Calculated properties

PBE run on AlGaAsSb (Pm, no. 6) finished: mean interatomic distance between gallium and its 4 nearest neighbouring atoms = 2.599 Å
PBEsol run on indium aluminum gallium antimonide In₃AlGa₂Sb₆ (C2, no. 5) finished: mean interatomic distance between gallium and its 4 nearest neighbouring atoms = 2.674 Å, mean interatomic distance between aluminum and its 4 nearest neighbouring atoms = 2.691 Å
PBE run on GaAl₂In₂ScN₆ (Cm, no. 8) finished: mean interatomic distance between gallium and its 4 nearest neighbouring atoms = 2.017 Å, mean interatomic distance between aluminum and its 4 nearest neighbouring atoms = 1.935 Å
r²SCAN run on In2GaAl2AsSb4 (C2) finished: mean interatomic distance between gallium and its 4 nearest neighbouring atoms = 2.625 Å, mean interatomic distance between indium and its 4 nearest neighbouring atoms = 2.787 Å
PBEsol run on Ga₇AlC₂O₈ (P1, no. 1) finished: mean interatomic distance between gallium and its 4 nearest neighbouring atoms = 1.908 Å
PBEsol run on InGaS2 (Pmn21) finished: mean interatomic distance between gallium and its 4 nearest neighbouring atoms = 2.420 Å
r²SCAN run on AlGa₄P₂As₃ (Cm, no. 8) finished: mean interatomic distance between gallium and its 4 nearest neighbouring atoms = 2.418 Å